Computed values

ordered Zn0.875Cd0.125S0.25Se0.25Te0.5 in Pm was studied in PBEsol, where its mean distance from Cd to its 4 nearest neighbours equals 2.592 Å and its mean distance from Zn to its 4 nearest neighbours equals 2.529 Å.

Within PBEsol, ZnCdIn4Se8 in C2 is found to have a mean distance from Cd to its 4 nearest neighbours of 2.636 Å and a mean distance from Zn to its 4 nearest neighbours of 2.469 Å.

Pb6CdHgSe2Te6 in Imm2 was studied in PBEsol, where its mean distance from Cd to its 4 nearest neighbours equals 2.888 Å.

Within r²SCAN, ordered Zn0.5Cd0.5S in Cm is found to have a mean distance from Cd to its 4 nearest neighbours of 2.543 Å.

Within PBE, MgCd2In2SiO8 in Cm is found to have a mean distance from Cd to its 4 nearest neighbours of 2.233 Å and a mean distance from Mg to its 4 nearest neighbours of 2.009 Å.

ordered Cd0.25Zn0.75O in Pm was studied in r²SCAN, where its mean distance from Cd to its 4 nearest neighbours equals 2.178 Å.

Within PBEsol, ordered Cd0.5Hg0.5S in Cm is found to have a mean distance from Cd to its 4 nearest neighbours of 2.527 Å and a mean distance from Hg to its 4 nearest neighbours of 2.547 Å.

ordered Be3Zn0.5Cd0.5O4 in Imm2 was studied in PBEsol, where its mean distance from Cd to its 4 nearest neighbours equals 2.070 Å.

Within r²SCAN, ordered Zn0.25Cd0.75Ge0.5Si0.5O3 in P1 is found to have a mean distance from Cd to its 4 nearest neighbours of 2.268 Å.

ordered Zn0.125Cd0.875S0.25Se0.25Te0.5 in Pm was studied in PBEsol, where its mean distance from Cd to its 4 nearest neighbours equals 2.691 Å and its mean distance from Zn to its 4 nearest neighbours equals 2.581 Å.

Cd4S3Se in Cm was studied in PBEsol, where its mean distance from Cd to its 4 nearest neighbours equals 2.555 Å.

K2ZnCdO3 in P21 was studied in PBEsol, where its mean distance from Cd to its 4 nearest neighbours equals 2.208 Å and its mean distance from Zn to its 4 nearest neighbours equals 1.996 Å.

Within PBEsol, cadmium metasilicate in C2/m is found to have a mean distance from Cd to its 4 nearest neighbours of 2.183 Å.

NaLaZn2Cd2P4 in Pm was studied in PBEsol, where its mean distance from Cd to its 4 nearest neighbours equals 2.559 Å and its mean distance from Zn to its 4 nearest neighbours equals 2.563 Å.

ordered Mg0.25Zn0.25Cd0.25Hg0.25Se in Pm was studied in PBE, where its mean distance from Cd to its 4 nearest neighbours equals 2.678 Å and its mean distance from Zn to its 4 nearest neighbours equals 2.510 Å.

Within PBE, ordered Zn0.125Cd0.875S0.5Se0.375Te0.125 in Pm is found to have a mean distance from Cd to its 4 nearest neighbours of 2.637 Å and a mean distance from Zn to its 4 nearest neighbours of 2.536 Å.